Calculated properties

Compound & Symmetry & System & Theory & Remark & Result \\
\hline
HfAl$_2$O$_5$ in the amorphous state & - & one H2 molecule, at the bottleneck of one simulation cell, centered 1.61 Å from the nearest atom of the unperturbed glass, shortest guest–host contact H···O 1.74 Å & r2SCAN+rVV10 & not checked against measurements; a learned potential made the glass; bonds of the glass change; for the intact gas, which may also react with the glass; one of the path's saddles is unconfirmed, so the barrier may be too low & permeation activation energy E$_P$ (maximum along the most favorable pathway through the glass, measured from the free gas) 2.25 eV; energy barrier for diffusion along the easiest path through the glass (highest point minus lowest-energy site) 2.02 eV; ZPVE contribution to the permeation energy barrier 0.21 eV \\
zircon (ZrSiO$_4$) & - & N$_{O}$, charge +3, spin 1, about C1 symmetry, nucleus: O with 1 Si at 1.63 Å and 2 Zr at 2.17 to 2.23 Å, 2.95 Å from the atom with the most spin & HSE06 & this charge is never the stable one; a lower, rearranged state exists & a$_{iso}$(¹⁷O) -1.96 MHz; ¹⁷O anisotropic HFCC A$_{aniso}$ (A∥ = A$_{iso}$ + 2A_aniso) -1.41 MHz; ¹⁷O NQCC -2.49 MHz; EFG asymmetry parameter η 0.81; spin density integrated over the atom's Voronoi cell 0.014 electrons; l = 0 projected spin population in the atom's PAW sphere 0.001 electrons \\
In$_2$O$_3$ in the amorphous state & - & O atom (bonded to 4 In at 2.10 to 2.46 Å), melt-quench model no. 7, without defects & LAK on r2SCAN geometries & such values missed their lab check; a learned potential made the glass & C_Q (e²qQ/h) of ¹⁷O -2.53 MHz \\
a 4-atom Pd cluster on bare TaC(100) & - & lowest form found, unreacted with the surface & RPBE & the same calculation in r2SCAN+rVV10 missed its lab check & −E$_{form}$ per atom of the adsorbed cluster, relative to isolated adatoms (positive = stable) 0.35 eV; E$_{detach}$ (one atom to an isolated adatom) 0.59 eV; binding energy per atom relative to free atoms (positive = bound) 2.99 eV; ΔE of fission into supported clusters of size 2 and 2 0.57 eV \\
amorphous InGaZnO4 of low density (5.53 g/cm³) & - & H atom (neighbours Ga at 1.68 Å (which has 3 O), In at 1.92 Å (4 O); nearest O at 2.67 and 2.71 Å) at an O vacancy with one H 3.2 Å away (charge 0; as H on metal; the missing O was bonded to 3 In and 1 Ga; the metals nearest to the vacant site are In at 1.9 Å, Zn at 2.1 Å, In at 2.3 Å, Ga at 3.0 Å and Ga at 3.5 Å) & LAK on r2SCAN geometries & a learned potential made the glass; this form is never the stable one in HSE06 & site-projected s spin magnetisation (PAW sphere) 0.002 electrons \\
HfSiO4 & I41/amd & B on Si's site next to Si on Hf's site, charge 0, spin 1/2, about C1 symmetry, nucleus: B with 3 O at 1.38 to 1.39 Å, part of the defect, 3.07 Å from the atom with the most spin & HSE06 & a lower, rearranged state exists; in a test radical the isotropic part was over 25% off the all-electron value & smallest-magnitude ¹¹B A-tensor principal component -0.78 MHz; principal ¹¹B hyperfine coupling constant with the second-largest absolute value -0.81 MHz; ¹¹B principal hyperfine component A$_{zz}$ (largest in magnitude) 1.27 MHz; core contribution to A$_{iso}$(¹¹B) 0.02 MHz \\
RuSi & Pm$\bar{3}$m & vacancy-assisted Li migration, substitutional on the Si site, paired with V_Si & PBEsol on r2SCAN geometries & the same calculation in r2SCAN missed its lab check; may not be converged with the cell's size & activation energy for diffusion with a frozen-in vacancy concentration 2.65 eV \\
cubic La2O3 & Ia-3 & In on La's site, on the 8a site with 6 O neighbours at a mean 2.45 Å & HSE06 & - & shortest In–O bond length, q = +2 2.12 Å; displacement of In from the lattice site in charge state +2 0.39 Å; shortest In–O bond length, q = 0 2.29 Å; displacement of In from the lattice site in charge state 0 0.00 Å; shortest In–O bond length, q = -2 2.74 Å; displacement of In from the lattice site in charge state -2 0.03 Å \\
clean GaP(110) & - & reaction Be (adatom) + Ga (top layer) → Be (top layer) + Ga (adatom) (an adatom's exchange into the top layer), 1.25 nm² cell & rev-vdW-DF2//r2SCAN+rVV10 & not checked against measurements & energy of the products relative to the reactants -1.36 eV \\
formation of Mo(NH$_3$)(PF$_3$)$_4$* and P* from Mo(NH$_3$)P(PF$_3$)$_4$* on the Mo/N-terminated β-Mo$_2$N(001) slab & - & - & r2SCAN+rVV10//rev-vdW-DF2 & this method puts whole depositions too far uphill & surface reaction energy ΔE, each adsorbate in its own cell -0.15 eV \\
the reaction AlH2(acac)* → AlH(acac)* + H* on Mo(110) & - & acac: acetylacetonate & harmonic transition-state theory on r2SCAN+rVV10//rev-vdW-DF2 & the same calculation in rev-vdW-DF2 missed its lab check on barriers & log10 of the forward rate coefficient in s⁻¹ at 200 °C 13.0; log10 of the forward rate coefficient in s⁻¹ at 300 °C 13.0; log10 of the forward rate coefficient in s⁻¹ at 400 °C 13.1; 300 °C reverse rate constant per site at unit coverages, log10(k/s⁻¹) 9.5; log10 γ at 300 °C, γ = reaction probability per gas-surface collision 0.0 \\
TiSi$_2$O$_6$ in the amorphous state & - & one Xe atom, at one cell's bottleneck, in a ring of 2 Ti, 5 Si and 7 O atoms, centred 1.53 Å from the nearest atom of the undisturbed glass, closest contact Xe to Ti 2.74 Å & transition-state theory on r2SCAN+rVV10 & not checked against measurements; a learned potential made the glass; bonds of the glass change; uncertain by an order of magnitude or more; a real film may be far more permeable & log10 P at 25 °C for that cell (dilute-gas permeability P in mol/(m·s·Pa)) -58.8; log10 P at 200 °C for that cell (dilute-gas permeability P in mol/(m·s·Pa)) -42.5; log10 P at 400 °C for that cell (dilute-gas permeability P in mol/(m·s·Pa)) -34.2; log10 P at 900 °C for that cell (dilute-gas permeability P in mol/(m·s·Pa)) -25.8 \\
a-InGaZnO (In:Ga:Zn = 3:2:1) & - & H atom (of a hydroxyl; nearest O at 0.978 and 2.36 Å; its O has Ga at 1.98 Å (which has 4 O), In at 2.17 Å (6 O)) at interstitial H (charge -1; as a hydroxyl; nearest metals Ga at 2.4 Å, In at 2.5 Å, In at 2.8 Å, In at 3.0 Å and In at 3.6 Å) & LAK on r2SCAN geometries & such values missed their lab check, which had only other elements; a learned potential made the glass; it may ionize in a larger cell; metals trap two of the electrons, and in HSE06 such forms are almost never as stable as charge +1 & ²H quadrupole coupling constant C_Q 0.263 MHz; EFG asymmetry parameter η 0.09 \\
Ge dangling bond (backed by three O) with added Cl near the interface of nitrided GeO2 on Ge(001) & - & in the amorphous GeO$_2$, 5.1 Å away from interface 1 & r²SCAN & one site in one model; shallow levels aren't counted; a lower structure may be missing & q for all E$_F$ within the Ge band gap 0.00 e \\
Ti$_2$AlC & P6$_3$/mmc & vacancy-assisted Ga migration, substitutional on the Al site, paired with V_Al & PBEsol on r2SCAN geometries & not checked against measurements & binding energy of the solute–vacancy pair (positive values mean binding) 0.06 eV \\
additional cobalt atom in the amorphous TiSi$_2$O$_6$ matrix & - & charge q = 0, average of all cells & HSE06 on r2SCAN geometries & not checked against measurements; a learned potential made the glass; charge or spin leaves the guest in some cells & barrier for 10 Å migration out of its deepest site 0.49 eV \\
amorphous Ga2O3 & - & O atom (bonded to 3 Ga at 1.83 to 2.18 Å), defect-free, quenched sample 8 & LAK on r2SCAN geometries & such values missed their lab check; a learned potential made the glass & C_Q (e²qQ/h) of ¹⁷O 5.58 MHz \\
ZrCl₄ + (CH₃)₂NNH₂ → Zr(CH₃N(CH₃)NH)Cl₃ + HCl (protonolysis, gas phase) & - & - & ωB97M-V//ωB97X-D3(BJ) & this method missed its lab check on activation energies & singlet TS enthalpy relative to isolated reactants (T = 298 K) 5.4 kJ/mol \\
TiAl$_3$ & I4/mmm & Cr$_{Ti}$, Δμ$_i$ ≤ 0 and vacancy E$_f$ ≥ 0 as the only bounds on the rich limits, no limits from other compounds & r²SCAN & not checked against measurements & Cr impurity formation energy in the Ti-rich limit, referenced to bulk Cr 1.31 eV; Cr impurity formation energy in the Al-rich limit, referenced to bulk Cr -0.44 eV \\
AlI$_3$ adsorbed on the I-precovered (4.9 nm⁻²), Al/Ir-terminated IrAl(110) surface & - & slab area 1.02 × 10⁻¹⁴ cm² per cell & rev-vdW-DF2 & - & nearest surface Ir distance from adsorbate Al 2.48 Å; nearest surface Al distance from adsorbate I 2.90 Å; longest Al-I bond length in the adsorbate 2.68 Å \\
3C-SiC & - & Si$_{C}$, 3C polytype, charge +1, spin 1/2, about Cs symmetry, nucleus: Si with 3 C at 1.87 to 1.88 Å and 1 Si at 2.16 Å, 2.16 Å from the atom with the most spin & PBEsol on HSE06 geometries & the isotropic part lacks core polarization & isotropic part of the ²⁹Si hyperfine tensor 5.96 MHz; ²⁹Si dipolar hyperfine coupling T (A∥ = a$_{iso}$ + 2T) -1.11 MHz \\
TiN(100) (clean surface) & - & surface N atom (bonded to 5 Ti, and to Ta of the adsorbate; 0.1 Å above the adsorbate-free surface's top heavy atom) beside intact adsorbed TaF5, 0.86 nm⁻² coverage & r2SCAN ΔSCF on r2SCAN+rVV10 geometries & its lab check passed, but had no case like this & N 1s BE (vs. E$_F$, one-point calibration to experiment) 397.67 eV; E$_B$(N 1s) − E$_B$(substrate N 1s) 0.46 eV; ΔBE_initial(N 1s) vs. substrate peak 0.32 eV; ΔBE_final(N 1s) vs. substrate peak 0.14 eV \\
a-InGaZnO (In:Ga:Zn = 1:4:1) & - & Ga atom (with a share of the trapped electrons; neighbours O at 1.97, 2.01 and 2.04 Å; nearest metal Zn at 2.90 Å; 1.65 Å from the defect) at an O vacancy with one H 3.1 Å away (charge -1; as H on metal; the missing O was bonded to 3 Ga; the metals nearest to the vacant site are Ga at 1.6 Å, Ga at 2.3 Å, Ga at 2.6 Å, Ga at 3.0 Å and Zn at 3.2 Å) & HSE06 on r2SCAN geometries & such values missed their lab check; a learned potential made the glass; it may ionize in a larger cell; metals trap two of the electrons, and in HSE06 such forms are almost never as stable as charge +1; includes a lasting rearrangement of the glass & ⁷¹Ga quadrupolar coupling constant C_Q -22.5 MHz; EFG asymmetry parameter η 0.08 \\
gas-phase dissociative ionization e⁻ + SnH(OMe)3 → Sn(OMe)3⁺ + H + 2 e⁻ & - & - & CCSD(T)//ωB97X-D3(BJ) & not checked against measurements & 0 K thermochemical limit for the reaction 10.57 eV \\